Computed values

With r2SCAN, we obtain for a neutral Pt-on-Al antisite (site 1 of 3) in Sr2Pt3PdAl4 (P-4m2) (30-atom cell) an average nearest-neighbor outward relaxation at the defect site of 0.129 Å and a maximum atomic displacement in the host lattice of 0.133 Å. Calculations on a neutral missing O atom (VO) (site 4 of 4) in lithium yttrium tungstate (#13) (supercell size: 48 atoms) with r2SCAN yield an average nearest-neighbor outward relaxation at the defect site of 0.197 Å and a maximum atomic displacement in the host lattice of 0.583 Å. Calculations on a neutral missing Ca atom (VCa) in calcium hexafluorosilicate (#148) (supercell size: 32 atoms) with r2SCAN yield an average nearest-neighbor outward relaxation at the defect site of 0.082 Å and a maximum atomic displacement in the host lattice of 0.116 Å. Calculations on a neutral B vacancy in Ga4BAs5 (R3m) (40-atom cell) with r2SCAN yield an average nearest-neighbor outward relaxation at the defect site of 0.005 Å and a maximum atomic displacement in the host lattice of 0.573 Å. Calculations on a neutral Pd-on-Ag antisite (next to 2 Ag, 8 Pd and 2 Sn) in Pd6Ag5Sn (P2/m) (24-atom cell) with r2SCAN yield an average nearest-neighbor outward relaxation at the defect site of -0.011 Å and a maximum atomic displacement in the host lattice of 0.071 Å. Calculations on a neutral missing Ge atom (VGe) (site 1 of 2) in SnGe2Si5 (#25) (supercell size: 32 atoms) with r2SCAN yield an average nearest-neighbor outward relaxation at the defect site of -0.637 Å and a maximum atomic displacement in the host lattice of 2.423 Å. Calculations on a neutral C vacancy in Zr2CS MAX phase (P63/mmc) (32-atom cell) with r2SCAN yield an average nearest-neighbor outward relaxation at the defect site of 0.078 Å and a maximum atomic displacement in the host lattice of 0.079 Å. Calculations on a neutral Hg antisite on the Se site (HgSe) (site 3 of 4) in mercury zinc selenide (HgZn5Se6) (#146) (supercell size: 24 atoms) with r2SCAN yield an average nearest-neighbor outward relaxation at the defect site of 0.163 Å and a maximum atomic displacement in the host lattice of 0.244 Å. Calculations on a neutral Sb antisite on the Zn site (SbZn) (site 1 of 2) in Zn3GeSb4 (#121) (supercell size: 32 atoms) with r2SCAN yield an average nearest-neighbor outward relaxation at the defect site of 0.224 Å and a maximum atomic displacement in the host lattice of 0.225 Å. With r2SCAN, we obtain for a neutral Sn vacancy in K2CaSnO4 (P2/m) (32-atom cell) an average nearest-neighbor outward relaxation at the defect site of 0.411 Å and a maximum atomic displacement in the host lattice of 0.492 Å. Calculations on a neutral missing As atom (VAs) in yttrium nickel arsenide (Y5Ni2As) (#69) (supercell size: 32 atoms) with r2SCAN yield an average nearest-neighbor outward relaxation at the defect site of 0.055 Å and a maximum atomic displacement in the host lattice of 0.127 Å. With r2SCAN, we obtain for a neutral missing Pd atom (VPd) in strontium palladium manganese germanide (SrPdMnGe2) (#119) (supercell size: 25 atoms) an average nearest-neighbor outward relaxation at the defect site of -0.036 Å and a maximum atomic displacement in the host lattice of 0.058 Å. With r2SCAN, we obtain for a neutral missing vanadium atom (Va_V) in intermetallic Zr2V3Al (#166) (supercell size: 24 atoms) an average nearest-neighbor outward relaxation at the defect site of 0.072 Å and a maximum atomic displacement in the host lattice of 0.161 Å. Calculations on a neutral missing Ir atom (VIr) (10-fold site) in intermetallic Y4Ir4Ga (#12) (supercell size: 27 atoms) with r2SCAN yield an average nearest-neighbor outward relaxation at the defect site of 0.032 Å and a maximum atomic displacement in the host lattice of 0.090 Å. Calculations on a neutral missing Pd atom (VPd) (site 1 of 2) in intermetallic Pt12Pd3Ga (#123) (supercell size: 32 atoms) with r2SCAN yield an average nearest-neighbor outward relaxation at the defect site of -0.050 Å and a maximum atomic displacement in the host lattice of 0.081 Å. Calculations on a neutral missing P atom (VP) (site 4 of 4) in indium gallium phosphide (In2GaP3) (#115) (supercell size: 24 atoms) with r2SCAN yield an average nearest-neighbor outward relaxation at the defect site of -0.253 Å and a maximum atomic displacement in the host lattice of 0.261 Å. Calculations on a neutral missing P atom (VP) (next to 1 Ga and 3 In) in GaIn3P3Sb (#38) (supercell size: 32 atoms) with r2SCAN yield an average nearest-neighbor outward relaxation at the defect site of -0.144 Å and a maximum atomic displacement in the host lattice of 0.641 Å. With r²SCAN+D3(BJ), we obtain for a neutral missing Se atom (VSe) (site 4 of 8) in tantalum tungsten selenide (Ta3WSe8) (#8) (supercell size: 36 atoms) an average nearest-neighbor outward relaxation at the defect site of 0.257 Å and a maximum atomic displacement in the host lattice of 0.627 Å. With r2SCAN, we obtain for a neutral Na antisite on the Hg site (NaHg) in intermetallic NaBaHgBi (#216) (supercell size: 32 atoms) an average nearest-neighbor outward relaxation at the defect site of 0.097 Å and a maximum atomic displacement in the host lattice of 0.119 Å. Calculations on a neutral missing Ga atom (VGa) (site 3 of 8) in Ga8TeSe6S (#156) (supercell size: 48 atoms) with r²SCAN+D3(BJ) yield an average nearest-neighbor outward relaxation at the defect site of -0.340 Å and a maximum atomic displacement in the host lattice of 1.478 Å. With r2SCAN, we obtain for a neutral S vacancy (site 1 of 3) in Ag2SbBS4 (Pmn21) (32-atom cell) (remark: doubtful: a label or description may not fit the structure that was computed) an average nearest-neighbor outward relaxation at the defect site of 0.587 Å. With r2SCAN, we obtain for a neutral In vacancy (site 3 of 5) in In5GaP5As (Pmm2) (24-atom cell) an average nearest-neighbor outward relaxation at the defect site of -0.092 Å and a maximum atomic displacement in the host lattice of 0.119 Å. Calculations on a neutral Pt antisite on the Ni site (PtNi) (site 5 of 6) in intermetallic Pt5Ni6 (#1) (supercell size: 33 atoms) with PBEsol yield an average nearest-neighbor outward relaxation at the defect site of 0.038 Å and a maximum atomic displacement in the host lattice of 0.083 Å. With r2SCAN, we obtain for a neutral missing Zn atom (VZn) in intermetallic Au5Ag4Zn4 (#2) (supercell size: 26 atoms) an average nearest-neighbor outward relaxation at the defect site of -0.032 Å and a maximum atomic displacement in the host lattice of 0.170 Å.